compound & case & functional & remark & infrared intensity (per cell, field normal to the surface) [km/mol] \\
\hline
(101) surface of α-cristobalite SiO$_2$ with 4.9 Q³ silanols/nm² & band of the rock of CH3 bonded to Si (the 3rd highest in wavenumber of 4 such; one mode per cell) at the reacting site after the step O-H* + SiMe3Cl → O-SiMe2Cl* + CH4, in-plane cell area of 1.6 nm² & GGA-PBEsol & not checked against measurements; the product may have lower forms & 0.2 \\
Si(100)-(2×1), with one H on each dimer atom & band of the rock of CH3 bonded to C (mixed with the bend of CH bonded to two C and Hf; the higher in wavenumber of 2 such; 2 modes per cell) at the reacting site after the step Si-H* + Hf(MeCp)2Me(OMe) → Si-Hf(MeCp)2(OMe)* + CH4, 1.2 nm² cell & r2SCAN+rVV10 & not checked against measurements; the product may have lower forms & 5.4 \\
β-Si$_3$N$_4$(0001) surface terminated with 6.0 NH$_2$ and 6.0 NH per nm² & band of the Hf-N stretch of NH2 bonded to Hf (one mode per cell) at the reacting site before the step N-HfCl2(NH2)* + NH3 → N-HfCl(NH2)2* + HCl (earlier: HfCl4 binds at N-H and loses Cl as HCl, then NH3 replaces the grafted group's Cl with NH2, releasing HCl), in-plane cell area of 1.5 nm² & GGA-PBEsol & not checked against measurements; less sure, as it couples to atoms that were held & 2.1 \\
bare Ru(0001) & band of the rock of CH2 bonded to C and two Ru (the 3rd highest in wavenumber of 3 such; one mode per cell) at the reacting site after the step Et* → CH2=CH2* + H* (earlier: Et is adsorbed alone), 1.0 nm² cell & GGA-PBEsol & not checked against measurements; the product may have lower forms & 1.6 \\
amorphous InGaZnO4 with 6.9 OH per nm² & band of the wag of CH2 bonded to C and N (mixed with the umbrella of CH3 bonded to C; 2 modes per cell) at the reacting site before the step O-H* + O-SiH2(NEt2)* → (O)2SiH2* + HNEt2 (earlier: SiH2(NEt2)2 binds at O-H and loses NEt2 as HNEt2), 1.2 nm² cell & rev-vdW-DF2 & not checked against measurements; one small patch, and a learned potential made the glass & 6.7 \\
clean Mo(110) surface & band of the C-H stretch of CH bonded to two C and Co (the higher in wavenumber of 2 such; 3 modes per cell) at the reacting site after the step CoCp(CO)2 → Co(C5H5)(CO)* + CO*, in-plane cell area of 1.1 nm² & GGA-PBEsol & not checked against measurements; the product may have lower forms & 0.4 \\
a-HfO$_2$ (6.7 OH/nm²) & band of the O-H stretch of hydrogen-bonded OH bonded to two Hf (one mode per cell) at the reacting site before the step O-H* + O-HfCl3* → (O)2HfCl2* + HCl (earlier: HfCl4 binds at O-H and loses Cl as HCl), in-plane cell area of 1.2 nm² & GGA-PBEsol & not checked against measurements; one small patch, and a learned potential made the glass & 300 \\